Calculated properties

At the r2SCAN meta-GGA level, Ta15Ru (space group Pm-3m, cubic) shows a nearest-neighbour Ta–Ru distance of 2.80 angstrom and a shortest Ta–Ta bond length of 2.83 angstrom.
According to r2SCAN meta-GGA, Li3AgO3 (space group P42/mnm) has a volume per atom of 10.5 Å³ per atom.